| compound | space group | theory | reflectivity for light of wavelength 450 nm [%] | reflectivity for light of wavelength 550 nm [%] | reflectivity for light of wavelength 633 nm [%] | reflectivity for light of wavelength 650 nm [%] |
|---|---|---|---|---|---|---|
| intermetallic Rh5AuZn6 | Immm, orthorhombic | r2SCAN meta-GGA | 53 | 55 | 54 | 54 |
| intermetallic MgPt | P4/mmm, tetragonal | r2SCAN meta-GGA | 64 | 69 | 70 | 71 |
| Y4AuInO | Cmcm | r2SCAN meta-GGA | 46 | 51 | 54 | 55 |
| neodymium palladium antimonide NdPdSb | P63/mmc, hexagonal | r2SCAN meta-GGA | 37 | 46 | 51 | 51 |
| intermetallic AuInSn | P-1, triclinic | r2SCAN meta-GGA | 73 | 72 | 72 | 72 |
| scandium cobalt germanide Sc2CoGe3 | Cm, monoclinic | r2SCAN meta-GGA | 50 | 53 | 57 | 57 |
| intermetallic LaNi2In | Pmma, orthorhombic | r2SCAN meta-GGA | 52 | 54 | 53 | 53 |
| Bi3Rh6SiSr | P-6m2, hexagonal | r2SCAN meta-GGA | 55 | 54 | 54 | 54 |